Relaxed structures from a DFT study of the gas-phase ligand exchange TaBr5 + TiCl4 → TaBr4Cl + TiBrCl3

They can include metastable forms and fragments. Learned potentials proposed many of the starting structures.

An intermediate (5 Br, 4 Cl, 1 Ta and 1 Ti atoms, singlet), relaxed in ωB97X-D3(BJ):
11
pbc="F F F"
Ta 0.957 -1.036 -0.907
Br 1.535 0.461 1.134
Br -0.044 -2.252 -2.732
Br -1.123 -1.506 0.572
Br 2.831 -0.122 -2.118
Br 2.116 -2.892 0.104
Ti -1.05 1.139 0.986
Cl -1.244 0.794 3.12
Cl -3.131 1.252 0.375
Cl -0.383 0.933 -1.465
Cl -0.463 3.23 0.932
